DFT results

PET-OMat-S (machine-learned potential) run on TiCoGe (space group P63mc) finished: lowest optical phonon at the zone centre (negative if imaginary) = 123.6 cm⁻¹
r2SCAN+SOC run on Pd₂PtSc (space group P4/mmm) finished: density of states within about 0.4 eV of the Fermi level = 0.669 states/eV per atom
r2SCAN+SOC run on PdSbTi₆ (space group Pm3̄), Mg substituting for Ti (MgTi), 16.7% Mg-doped finished: density of states within about 0.4 eV of the Fermi level = 0.983 states/eV per atom
BEEF-vdW run on Cd₃K₂P₄Sn (space group Cm), (010) face, 6.4 Å thin film finished: work function = 4.36 eV
r²SCAN run on Co₇Ti₂, (001) thin film, approx. thickness 12 Å, Ni instead of the outermost Co (remark: doubtful) finished: density of states within about 0.2 eV of the Fermi level = 0.897 states/eV per atom, spin polarisation near the Fermi level = -33.42 %, largest spin moment on one atom = 1.768 μB
rVV10 run on Pt₂RuTa (space group P4/mmm), Mo substituting for Ta (MoTa), 1 of 8 replaced (remark: doubtful: it includes the strain energy of another functional's geometry) finished: substitution energy = 1.80 eV
PBEsol run on CmCd3O4 (space group Pm-3m) finished: formation energy = -1.54 eV per atom
AM05 run on La₂RhSi₃ (space group P6/mmm), neutral interstitial N (Nᵢ), 24-atom simulation cell finished: density of states within about 0.4 eV of the Fermi level = 0.445 states/eV per atom
r2SCAN-L run on CsSn2Br5 (space group Fmmm), neutral Br interstitial, 32-atom cell, from the pure elements (remark: doubtful: it includes the strain energy of another functional's geometry) finished: formation energy = 0.90 eV
HSE06 run on Cu₅Ga₇Sc (space group C2), neutral vacant Ga site (VGa) (next to 6 Cu, 7 Ga and 1 Sc), 26-atom supercell, referenced to the pure elements (remark: doubtful: it includes the strain energy of another functional's geometry) finished: formation energy = 1.27 eV
MS-B86bl run on Co₂MnSe₆ (space group C2/m), 2D slab, 2 ML finished: work function = 5.40 eV
OFR2 run on Rh2CoAl (space group Fm-3m) finished: calculated band gap = 0.00 eV
HSE06 run on BaP₃Pt₂ (space group P2₁/c), Pd substituting for Pt (PdPt) (site 1 of 3), 1 of 8 replaced finished: calculated widest gap near the Fermi level = 0.489 eV, calculated gap between filled and empty levels = 0.489 eV
PET-MAD-S 1.6 (machine-learned potential) run on TiAl3-type InPd₃ (space group I4/mmm), Ag substituting for In (AgIn), 1 of 8 replaced finished: substitution energy = 1.90 eV
EAM (force field) run on Au₅Cu (space group P4/mmm), (110) face, 6.1 Å thin film finished: surface energy = 1.28 J/m²
r2SCAN+D3(BJ)-ATM run on MgMoO₄Sc (space group Imma), Ta substituting for Mo (TaMo), 12.5% Ta-doped (remark: doubtful: the cells may differ in a second way, such as a distortion that only some of them made, so their differences needn't come from the stated change) finished: density of states within about 0.4 eV of the Fermi level = 0.339 states/eV per atom
PBEsol run on Fe₉S₈ (space group Fm3̄m) (remark: doubtful) finished: formation energy = -0.49 eV per atom
r²SCAN run on Pt5PdCo2Ni4 (space group Imm2) finished: calculated band gap = 0.00 eV
r²SCAN run on Co₃Ni (space group Pmmn) finished: net magnetic moment = 1.48 μB per atom
PET-OMat-S (machine-learned potential) run on TaW₄Zr (space group P6₃mc) finished: transverse speed of sound in a polycrystal = 2.120 km/s, elastic Debye temperature = 270.3 K
r²SCAN run on CuSb₂Sn (space group I4̄2d), neutral vacant Cu site (VCu), 32-atom supercell, referenced to the pure elements finished: formation energy = 0.83 eV
AM05 run on CGe₆Si₆Sn (space group P1), neutral vacant Ge site (VGe) (site 2 of 6), 28-atom simulation cell finished: density of states within about 0.4 eV of the Fermi level = 0.195 states/eV per atom
MACE-MPA-0 (machine-learned potential) run on CGaMo₂ MAX phase (space group P6₃/mmc), Ru substituting for Mo (RuMo), 1 of 16 replaced finished: substitution energy = 0.59 eV
HSE06 run on O₄SiZn₂ (space group I4̄2m), (100) face, 7.1 Å thin film finished: ionization potential = 8.88 eV
PET-OMat-S (machine-learned potential) run on Ge₂Mo₂TiZr (space group Pmn2₁) finished: bulk modulus = 166 GPa
r²SCAN run on Ge₂Mo₂Ru₃Si₃ (space group P2/m), neutral vacant Si site (VSi) (next to 2 Ge, 2 Mo, 6 Ru and 4 Si), 30-atom supercell, referenced to the pure elements finished: formation energy = 1.13 eV
MS-B86bl run on Ta2Ti3Nb4 (space group Fmmm) (remark: doubtful: it includes the strain energy of another functional's geometry) finished: energy of mixing from Ta5Nb4 and Ti5Nb4 in the Fmmm structure = 24.47 meV/atom
mBEEF run on N₁₀NbTi₈W (space group Cmmm) finished: density of states within about 0.4 eV of the Fermi level = 0.442 states/eV per atom
HSE06 run on Fr2Se3 (space group Cmc21), (110) surface, 6.5 Å film finished: electron affinity = 1.83 eV
HSE06 run on LuPo (space group Fm-3m), (110) surface, 10.9 Å film finished: density of states within about 0.2 eV of the Fermi level = 0.760 states/eV per atom
HSE06 run on Ba₇Cl₂F₁₂ (space group P6̄), neutral vacant F site (VF) (next to 4 Ba and 5 F), 42-atom simulation cell finished: mean outward shift of the defect site's first shell of neighbours = 0.009 Å, largest shift of a host atom = 0.054 Å
BEEF-vdW run on In₂PdSn₄Sr₂ (space group I4/mmm), neutral Pd self-interstitial (Pdᵢ), 36-atom simulation cell finished: density of states within about 0.4 eV of the Fermi level = 0.473 states/eV per atom